Computed values

Al3GaSb2As2 (space group Pm) by HSE06 (remark: doubtful: it includes the strain energy of another functional's geometry) -> formation energy referenced to the Pm phases of GaAl3Sb4 and GaAl3As4 24.99 meV atom⁻¹